Relaxed structures from a DFT study of an O vacancy near the interface of amorphous La2O3 on amorphous HfO2

They can include metastable forms and reference structures, such as a clean host or a free molecule. Learned potentials proposed many of the starting structures, and made any amorphous part.

A reaction's end (HHf40La36O133, charge +1), relaxed in HSE06:
210
Lattice="11 0 0 0 11 0 0 0 24.8596" pbc="T T T"
La 1.996 9.17 0.112
La 1.2 4.681 0.302
O 4.461 6.167 0.306
Hf 9.675 7.124 0.349
O 8.314 2.183 0.364
O 0.594 7.385 0.857
La 7.615 10.541 0.912
O 0.745 10.84 0.888
La 4.405 1.944 1.104
O 0.329 3.018 1.498
La 7.612 4.36 1.483
O 8.877 8.519 1.468
O 5.931 8.602 1.568
O 9.529 5.627 1.715
O 2.904 8.547 2.062
O 6.038 0.605 2.266
O 3.773 3.773 2.384
La 4.039 5.972 2.835
La 0.775 0.786 2.985
O 6.383 5.724 3.052
O 3.27 0.817 3.166
La 4.576 9.773 3.216
La 0.78 7.96 3.296
O 9.507 0.188 3.45
La 7.711 7.704 3.433
O 8.155 3.488 3.553
La 10.633 4.273 3.689
O 1.585 5.886 3.747
La 7.572 1.26 4.019
O 0.997 2.584 4.54
La 3.476 2.761 4.537
O 9.746 7.841 4.49
O 6.589 9.379 4.503
O 1.088 9.99 4.468
O 4.269 4.944 5.023
O 3.865 8.246 5.021
O 5.784 2.282 5.291
La 6.58 4.543 5.257
La 9.872 10.072 5.661
O 7.314 6.672 5.815
O 10.066 4.38 5.861
O 8.429 0.866 6.195
La 2.67 10.497 6.197
La 2.589 6.411 6.299
La 5.672 8.266 6.526
O 0.655 7.583 6.613
La 9.58 6.546 6.658
O 2.83 1.952 6.757
La 0.493 2.649 6.909
O 5.105 10.502 7.138
O 0.574 10.902 7.139
La 6.575 1.262 7.428
O 1.683 4.548 7.637
O 9.149 8.809 7.663
O 3.026 8.841 7.827
O 6.42 3.584 7.945
O 4.297 5.903 7.854
La 3.918 3.543 8.213
La 0.641 8.937 8.504
O 9.528 5.815 8.963
O 5.881 8.151 9.097
O 0.337 2.46 9.368
La 4.344 10.056 9.369
O 7.368 0.223 9.59
O 4.458 1.436 9.588
La 7.609 4.739 9.608
La 8.015 8.977 9.651
La 0.639 5.026 9.843
La 4.014 6.705 9.932
O 1.729 7.135 9.954
O 2.069 10.418 10.029
La 9.659 0.953 10.269
O 2.882 4.104 10.284
O 10.219 9.605 10.397
La 2.103 1.539 10.628
O 8.513 2.982 10.616
O 5.791 4.09 11.239
La 6.182 1.807 11.344
O 3.914 8.627 11.532
La 1.341 8.811 11.702
O 8.03 5.565 11.981
O 0.036 1.43 12.191
O 7.517 9.285 12.208
O 4.462 5.974 12.306
O 10.816 7.093 12.313
O 8.389 1.012 12.425
O 3.774 1.702 12.393
O 0.914 4.637 12.367
La 3.189 4.011 12.63
La 9.416 3.282 12.876
Hf 6.324 5.088 12.945
La 8.704 7.507 13.06
O 1.923 10.576 13.246
Hf 4.262 7.763 13.299
O 7.115 3.199 13.444
O 2.278 7.419 13.515
Hf 7.745 10.641 13.61
O 5.877 0.704 13.667
O 6.244 7.153 13.69
Hf 0.76 6.142 13.773
Hf 0.284 0.528 13.987
Hf 3.608 0.472 14.01
O 9.768 9.995 14.071
O 1.846 1.922 14.437
O 4.318 9.534 14.393
O 5.066 4.274 14.452
O 10.578 4.623 14.686
O 2.28 4.905 14.826
O 10.257 2.062 14.857
O 7.873 5.795 14.879
O 10.306 7.3 14.968
H 4.24 1.993 15.073
Hf 6.304 2.264 15.059
O 7.641 9.02 15.343
O 7.78 0.745 15.504
O 4.444 7.116 15.465
Hf 1.019 3.337 15.581
Hf 6.573 7.131 15.765
Hf 9.741 8.997 16.033
O 2.861 10.942 15.99
O 8.007 3.207 16.104
Hf 4 4.833 16.096
O 0.053 10.892 16.115
Hf 9.456 5.546 16.165
O 5.376 0.442 16.436
Hf 3.944 9.076 16.366
O 2.794 3.284 16.689
Hf 9.361 1.504 16.773
O 5.34 3.078 16.831
O 0.298 5.842 16.962
O 8.635 7.267 17.006
Hf 6.874 10.354 17.048
O 5.78 8.582 17.127
O 10.808 2.97 17.193
O 5.891 5.589 17.181
O 2.256 8.395 17.165
Hf 3.786 1.536 17.269
O 8.852 10.424 17.418
O 3.325 6.01 17.621
Hf 1.473 10.337 17.562
O 10.863 8.938 17.737
Hf 7.061 3.698 17.836
O 8.711 4.912 17.999
O 1.883 1.327 18.126
O 7.833 1.787 18.182
O 3.609 10.325 18.214
Hf 1.422 6.591 18.327
O 10.13 1.064 18.937
O 1.469 4.552 19.028
Hf 4.817 6.244 18.963
O 6.295 10.312 18.986
Hf 0.635 2.681 19.134
O 4.639 1.691 19.171
Hf 8.905 6.517 19.2
O 8.517 8.496 19.254
Hf 9.881 10.006 19.316
O 6.854 6.53 19.587
O 0.945 10.293 19.572
O 10.867 6.967 19.697
O 7.05 3.43 19.835
O 4.477 4.543 19.825
Hf 4.513 10.776 19.96
O 2.783 6.639 20.105
O 4.808 7.955 20.065
Hf 6.711 8.611 20.15
Hf 8.451 1.864 20.331
O 9.984 3.26 20.292
O 1.764 2.639 20.844
Hf 5.296 2.856 20.813
O 8.556 10.793 20.773
Hf 2.463 4.688 20.857
O 3.185 9.648 21.145
O 9.073 5.843 21.271
O 10.367 9.13 21.263
O 5.785 9.96 21.408
O 0.666 5.212 21.515
Hf 1.254 9.941 21.485
O 6.752 1.694 21.625
O 4.162 1.055 21.662
O 7.596 7.942 21.8
Hf 10.836 7.026 21.945
Hf 3.644 7.646 21.851
O 3.769 3.507 22.042
Hf 10.134 4.032 22.266
O 6.148 4.242 22.314
O 9.113 2.201 22.398
O 1.565 8.12 22.428
Hf 7.385 5.945 22.519
Hf 8.6 9.575 22.535
O 3.022 5.848 22.604
O 1.126 0.443 22.687
O 5.41 6.688 22.693
Hf 2.513 2.018 22.817
Hf 5.029 10.714 23.134
O 0.663 3.123 23.368
O 8.425 4.393 23.42
O 9.716 8.082 23.375
Hf 7.298 2.569 23.501
Hf 4.537 4.769 23.638
O 10.621 5.743 23.659
O 4.135 8.826 23.653
O 6.724 9.438 23.836
O 9.095 10.739 23.971
O 3.404 0.59 24.131
O 6.093 0.987 24.198
O 3.094 3.397 24.381
O 7.446 6.625 24.46
La 10.507 1.428 24.576
Hf 5.712 7.752 24.656
O 5.886 3.627 24.781

A reaction's end (HHf40La36O133, charge +1), relaxed in HSE06:
210
Lattice="11 0 0 0 11 0 0 0 24.8596" pbc="T T T"
La 1.989 9.181 0.113
La 1.206 4.703 0.296
O 4.458 6.178 0.309
O 8.31 2.199 0.363
Hf 9.675 7.136 0.356
O 0.594 7.392 0.87
La 7.611 10.549 0.904
O 0.742 10.857 0.878
La 4.411 1.95 1.101
O 0.333 3.038 1.498
La 7.613 4.363 1.483
O 8.87 8.534 1.466
O 5.93 8.603 1.571
O 9.517 5.646 1.728
O 2.902 8.568 2.06
O 6.044 0.602 2.267
O 3.809 3.769 2.398
La 4.055 5.97 2.847
La 0.792 0.778 2.982
O 6.393 5.722 3.058
O 3.279 0.817 3.153
La 4.585 9.773 3.214
La 0.81 7.948 3.312
La 7.723 7.697 3.423
O 9.533 0.184 3.463
O 8.165 3.478 3.549
La 10.644 4.263 3.677
O 1.599 5.865 3.736
La 7.592 1.251 4.01
O 1.009 2.575 4.535
La 3.489 2.75 4.536
O 9.758 7.839 4.484
O 6.598 9.363 4.51
O 1.113 9.988 4.471
O 4.284 4.931 5.041
O 3.881 8.206 5.001
O 5.793 2.248 5.275
La 6.595 4.516 5.263
La 9.894 10.062 5.662
O 7.331 6.648 5.825
O 10.076 4.362 5.858
O 8.446 0.853 6.195
La 2.683 10.474 6.204
La 2.616 6.396 6.319
La 5.686 8.24 6.512
La 9.606 6.54 6.632
O 0.681 7.578 6.585
O 2.841 1.931 6.76
La 0.497 2.632 6.895
O 5.119 10.466 7.135
O 0.601 10.869 7.146
La 6.58 1.231 7.407
O 1.692 4.521 7.644
O 9.173 8.79 7.66
O 3.056 8.785 7.813
O 6.45 3.564 7.869
O 4.303 5.856 7.89
La 3.923 3.507 8.221
La 0.662 8.9 8.505
O 9.559 5.818 8.938
O 5.905 8.107 9.108
O 0.307 2.42 9.344
La 4.378 10.004 9.365
La 7.627 4.727 9.507
O 7.356 0.204 9.597
O 4.474 1.408 9.556
La 8.042 8.951 9.646
La 0.632 4.993 9.835
La 4.025 6.645 9.963
O 1.742 7.089 9.962
O 2.109 10.355 10.005
La 9.633 0.96 10.278
O 2.824 3.993 10.304
O 10.244 9.625 10.384
La 2.087 1.477 10.585
O 8.485 2.996 10.628
O 5.754 4.178 11.042
La 6.153 1.809 11.313
O 3.926 8.561 11.529
La 1.344 8.816 11.712
O 7.985 5.609 11.918
O 0.003 1.471 12.199
O 7.566 9.274 12.185
O 3.77 1.664 12.326
O 10.804 7.098 12.328
O 8.355 1.04 12.441
O 0.89 4.644 12.375
O 4.357 5.882 12.41
La 3.061 3.91 12.636
Hf 6.279 5.098 12.755
La 9.339 3.262 12.917
La 8.694 7.503 13.091
O 1.904 10.608 13.219
Hf 4.237 7.758 13.325
O 6.913 3.202 13.351
O 2.245 7.465 13.548
O 5.863 0.635 13.638
O 6.228 7.154 13.644
Hf 7.755 10.625 13.597
Hf 0.755 6.164 13.782
Hf 3.662 0.527 14.008
Hf 0.306 0.553 13.984
O 9.771 10.009 14.069
O 1.821 1.99 14.418
O 4.303 9.536 14.389
O 5.485 4.639 14.748
O 10.559 4.647 14.679
O 2.336 4.897 14.806
O 10.231 2.081 14.867
O 7.89 5.831 14.938
O 10.324 7.321 14.982
Hf 6.245 2.15 15.079
H 6.381 4.718 15.138
O 7.644 8.986 15.337
O 7.784 0.702 15.491
O 4.415 7.152 15.475
Hf 0.977 3.371 15.598
Hf 6.51 7.152 15.738
Hf 9.752 9.021 16.041
O 2.849 10.955 15.973
O 7.935 3.197 16.07
O 0.044 10.918 16.118
Hf 3.939 4.826 16.182
Hf 9.495 5.605 16.199
O 5.417 0.492 16.43
Hf 3.916 9.094 16.361
Hf 9.351 1.504 16.767
O 2.703 3.328 16.763
O 5.281 3.117 16.857
O 0.388 5.803 16.911
O 8.726 7.308 17.063
O 5.765 8.597 17.108
Hf 6.873 10.347 17.051
Hf 3.758 1.564 17.197
O 10.764 2.99 17.202
O 5.895 5.63 17.228
O 2.249 8.392 17.182
O 8.847 10.426 17.424
O 3.328 6.009 17.643
Hf 1.47 10.362 17.568
O 10.871 8.965 17.744
Hf 7.046 3.695 17.822
O 8.696 4.934 17.99
O 1.858 1.334 18.118
O 7.827 1.795 18.171
O 3.608 10.341 18.193
Hf 1.412 6.61 18.341
O 10.12 1.076 18.943
O 1.452 4.577 19.045
Hf 4.835 6.262 18.99
O 6.289 10.32 18.98
Hf 0.633 2.698 19.131
O 4.645 1.71 19.16
Hf 8.884 6.538 19.206
O 8.507 8.518 19.279
Hf 9.879 10.022 19.324
O 6.851 6.547 19.637
O 0.944 10.312 19.579
O 10.853 6.976 19.68
O 7.048 3.442 19.826
O 4.469 4.566 19.843
Hf 4.505 10.808 19.939
O 2.772 6.661 20.105
O 4.806 7.977 20.076
Hf 6.705 8.639 20.178
Hf 8.448 1.883 20.33
O 9.98 3.279 20.291
O 1.758 2.658 20.844
Hf 5.287 2.863 20.799
O 8.554 10.81 20.781
Hf 2.458 4.705 20.863
O 3.183 9.67 21.143
O 9.075 5.865 21.285
O 10.368 9.142 21.265
O 5.778 9.995 21.404
O 0.662 5.236 21.523
Hf 1.256 9.961 21.489
O 6.748 1.713 21.622
O 4.154 1.075 21.659
O 7.595 7.966 21.824
Hf 3.635 7.666 21.856
O 3.767 3.523 22.044
Hf 10.831 7.044 21.953
Hf 10.13 4.05 22.265
O 6.148 4.258 22.313
O 9.11 2.219 22.395
O 1.563 8.138 22.431
Hf 7.381 5.959 22.519
Hf 8.611 9.594 22.54
O 3.017 5.865 22.608
O 1.119 0.465 22.686
O 5.405 6.704 22.694
Hf 2.511 2.035 22.817
Hf 5.021 10.733 23.13
O 0.661 3.144 23.368
O 8.424 4.409 23.423
O 9.73 8.11 23.389
Hf 7.293 2.587 23.495
Hf 4.537 4.782 23.636
O 10.617 5.763 23.667
O 4.129 8.841 23.652
O 6.715 9.457 23.838
O 9.094 10.762 23.975
O 3.398 0.606 24.129
O 6.087 1.005 24.195
O 3.093 3.412 24.385
O 7.443 6.641 24.46
La 10.505 1.451 24.579
Hf 5.707 7.763 24.654
O 5.885 3.642 24.78
